Simulation summary

| Formula | Symmetry | Theory | Result |
|---|---|---|---|
| cesium potassium zirconium selenide CsKZrSe₃ | C2/c | r2SCAN+rVV10 | electron density of states mass 3.0 m_e; effective density of conduction states at 300 K 1.3e+20 per cm³; distance to the next conduction band 0.26 eV; hole mass 1.3 m_e; hole density of states mass 2.3 m_e; effective density of valence states at 300 K 8.5e+19 per cm³ |
| IrO₈S₂ | C2/m | r2SCAN+rVV10 | electron density of states mass 7.2 m_e; effective density of conduction states at 300 K 4.8e+20 per cm³; distance to the next conduction band of its spin 2.46 eV; hole mass 2.8 m_e; hole density of states mass 3.5 m_e; effective density of valence states at 300 K 1.6e+20 per cm³ |
| ZnBe3O4 | I-42m | r2SCAN meta-GGA | electron density of states mass 0.45 m_e; effective density of conduction states at 300 K 7.6e+18 per cm³; distance to the next conduction band 1.85 eV; hole mass 1.7 m_e; hole density of states mass 4.1 m_e; effective density of valence states at 300 K 2.1e+20 per cm³ |
| trirhenium nonaiodide | P2₁/m | r2SCAN+rVV10 | electron density of states mass 7.9 m_e; effective density of conduction states at 300 K 5.6e+20 per cm³; distance to the next conduction band 0.00 eV; hole mass 4.1 m_e; hole density of states mass 3.6 m_e; effective density of valence states at 300 K 1.7e+20 per cm³ |
| strontium zinc oxide SrZn₂O₃ | Immm | r2SCAN meta-GGA | electron density of states mass 0.31 m_e; effective density of conduction states at 300 K 4.2e+18 per cm³; distance to the next conduction band 2.90 eV; hole mass 1.2 m_e; hole density of states mass 3.5 m_e; effective density of valence states at 300 K 1.6e+20 per cm³ |
| lithium barium tin sulfide Li₂BaSnS₄ | I4̄2m | r2SCAN meta-GGA | electron density of states mass 0.61 m_e; effective density of conduction states at 300 K 1.2e+19 per cm³; distance to the next conduction band 1.57 eV; hole mass 1.1 m_e; hole density of states mass 1.1 m_e; effective density of valence states at 300 K 2.8e+19 per cm³ |
| C13H21BrN2O | P-1 | r2SCAN+rVV10 | electron density of states mass 6.7 m_e; effective density of conduction states at 300 K 4.3e+20 per cm³; distance to the next conduction band 0.07 eV; hole mass 25 m_e; hole density of states mass 11 m_e; effective density of valence states at 300 K 9.5e+20 per cm³ |
| neptunium trihydride | Cmc2₁ | r2SCAN meta-GGA | electron density of states mass 1.3 m_e; effective density of conduction states at 300 K 3.6e+19 per cm³; distance to the next conduction band of its spin 0.24 eV; distance to the conduction bottom of the other spin 0.03 eV; hole mass 29 m_e; hole density of states mass 17 m_e |
| BaVO(H₂PO₄)(PO₄)·H₂O | P2₁/c | r2SCAN+U | electron density of states mass 15 m_e; effective density of conduction states at 300 K 1.4e+21 per cm³; distance to the next conduction band of its spin 0.00 eV; distance to the conduction bottom of the other spin 0.75 eV; hole mass 11 m_e; hole density of states mass 7.6 m_e |
| Nd2ThPN5 | I4/mcm | r2SCAN meta-GGA | electron density of states mass 1.0 m_e; effective density of conduction states at 300 K 2.6e+19 per cm³; distance to the next conduction band 0.52 eV; hole mass 0.76 m_e; hole density of states mass 2.3 m_e; effective density of valence states at 300 K 8.7e+19 per cm³ |
| Tl3Ac2BiS6 | C2/m | r2SCAN+rVV10 | electron density of states mass 0.33 m_e; effective density of conduction states at 300 K 4.9e+18 per cm³; distance to the next conduction band 0.75 eV; hole mass 0.64 m_e; hole density of states mass 0.63 m_e; effective density of valence states at 300 K 1.3e+19 per cm³ |
| C₁₀H₁₂BrNO₃ | P2₁ | r2SCAN+rVV10 | electron density of states mass 2.9 m_e; effective density of conduction states at 300 K 1.2e+20 per cm³; distance to the next conduction band 0.30 eV; hole mass 12 m_e; hole density of states mass 10 m_e; effective density of valence states at 300 K 7.9e+20 per cm³ |
| cesium potassium ruthenium oxide Cs₂KRuO₄ | I4̄ | r2SCAN meta-GGA | electron density of states mass 14 m_e; effective density of conduction states at 300 K 1.3e+21 per cm³; distance to the next conduction band of its spin 0.01 eV; hole mass 14 m_e; hole density of states mass 13 m_e; effective density of valence states at 300 K 1.2e+21 per cm³ |
| NaTlSrCl6 | P-31c | r2SCAN+rVV10 | electron density of states mass 1.2 m_e; effective density of conduction states at 300 K 3.2e+19 per cm³; distance to the next conduction band 0.17 eV; hole mass 4.2 m_e; hole density of states mass 8.3 m_e; effective density of valence states at 300 K 6e+20 per cm³ |
| FH₆N₂Rb | C2/c | r2SCAN meta-GGA | electron density of states mass 0.50 m_e; effective density of conduction states at 300 K 8.7e+18 per cm³; distance to the next conduction band 2.62 eV; hole mass 3.4 m_e; hole density of states mass 3.6 m_e; effective density of valence states at 300 K 1.7e+20 per cm³ |
| CoLi₄O₆Si | C2 | r2SCAN+U | electron density of states mass 6.6 m_e; effective density of conduction states at 300 K 4.3e+20 per cm³; distance to the next conduction band of its spin 0.63 eV; distance to the conduction bottom of the other spin 0.31 eV; hole mass 2.4 m_e; hole density of states mass 1.9 m_e |
| C10H10N2O6 | P21/c | r2SCAN+rVV10 | electron density of states mass 8.9 m_e; effective density of conduction states at 300 K 6.7e+20 per cm³; distance to the next conduction band 0.00 eV; hole mass 3.7 m_e; hole density of states mass 4.0 m_e; effective density of valence states at 300 K 2e+20 per cm³ |
| sodium yttrium uranium sulfide Na₃Y₃US₈ | R3̄m | r2SCAN meta-GGA | electron density of states mass 9.4 m_e; effective density of conduction states at 300 K 7.2e+20 per cm³; distance to the next conduction band of its spin 0.14 eV; hole mass 23 m_e; hole density of states mass 13 m_e; effective density of valence states at 300 K 1.2e+21 per cm³ |
| Ag₂O₄SiZn | I4̄ | r2SCAN meta-GGA | electron density of states mass 0.33 m_e; effective density of conduction states at 300 K 4.8e+18 per cm³; distance to the next conduction band 4.99 eV; hole mass 3.2 m_e; hole density of states mass 9.3 m_e; effective density of valence states at 300 K 7.1e+20 per cm³ |
| lutetium scandium oxide | Pnma | r2SCAN meta-GGA | electron density of states mass 4.6 m_e; effective density of conduction states at 300 K 2.5e+20 per cm³; distance to the next conduction band 0.00 eV; hole mass 2.5 m_e; hole density of states mass 4.7 m_e; effective density of valence states at 300 K 2.6e+20 per cm³ |
| Ra2OBrF | P3m1 | r2SCAN+rVV10 | electron density of states mass 0.35 m_e; effective density of conduction states at 300 K 5.3e+18 per cm³; distance to the next conduction band 1.65 eV; hole mass 7.8 m_e; hole density of states mass 18 m_e; effective density of valence states at 300 K 1.9e+21 per cm³ |
| Lu11Y5O24 | C2 | r2SCAN meta-GGA | electron density of states mass 0.48 m_e; effective density of conduction states at 300 K 8.3e+18 per cm³; distance to the next conduction band 0.65 eV; hole mass 4.3 m_e; hole density of states mass 5.7 m_e; effective density of valence states at 300 K 3.5e+20 per cm³ |
| cesium indium plutonium chloride CsInPu₂Cl₈ | P2/m | r2SCAN+rVV10 | electron density of states mass 21 m_e; effective density of conduction states at 300 K 2.4e+21 per cm³; distance to the next conduction band of its spin 0.16 eV; hole density of states mass 28 m_e; effective density of valence states at 300 K 3.7e+21 per cm³; distance to the next valence band of its spin 0.08 eV |
| rubidium copper titanium sulfide RbCuTiS₃ | P2₁/m | r2SCAN meta-GGA | electron density of states mass 2.1 m_e; effective density of conduction states at 300 K 7.6e+19 per cm³; distance to the next conduction band 0.05 eV; hole mass 1.0 m_e; hole density of states mass 2.2 m_e; effective density of valence states at 300 K 8.4e+19 per cm³ |